First-principles data

* Sc2HfRu2 [Cmmm]: r2SCAN average Bader charge of Sc 1.19 e, average Bader charge of Hf 1.56 e, average Bader charge of Ru -1.97 e
* Pd5Ti4 [#193]: r2SCAN average Bader charge of Ti 1.36 e, average Bader charge of Pd -1.08 e